DFT results

Ag1 Cu1 Se4 Sn1 Zn1 (C2), C2 atomic arrangement / hybrid DFT (HSE06) / energy per atom referenced to the I-4 atomic arrangement: -4.213 meV/atom
Be1 Mg1 P4 Pb1 Sn1 (Aem2) / DFT (r2SCAN) / energy per atom referenced to the I-4 atomic arrangement: 21.99 meV/atom
Cd4 Po2 S1 Se1 (Ama2) / DFT (LDA) (remark: doubtful: it includes the strain energy of another functional's geometry) / energy per atom referenced to the I-4 atomic arrangement: 11.11 meV/atom
Ag2 Mg1 Sn1 Te4 (Ama2) / PET-MAD-S 1.6+D3(BJ) (machine-learned potential) / energy per atom referenced to the I-4 atomic arrangement: 5.719 meV/atom
BeZnSiGeAs4 (P1) / hybrid DFT (HSE06) / energy per atom referenced to the I-4 atomic arrangement: -3.144 meV/atom
Cd2 Ge1 P4 Sn1 (Aem2) / SG4 / energy per atom referenced to the I-4 atomic arrangement: 27.15 meV/atom
S1 Se1 Te2 Zn4 (Fmm2) / Stillinger-Weber (force field) / energy per atom referenced to the I-4 atomic arrangement: 10.61 meV/atom
Cd1 Sn1 Te4 Zn2 (Ama2) / MN15 (remark: doubtful: it includes the strain energy of another functional's geometry) / energy per atom referenced to the I-4 atomic arrangement: -0.554 meV/atom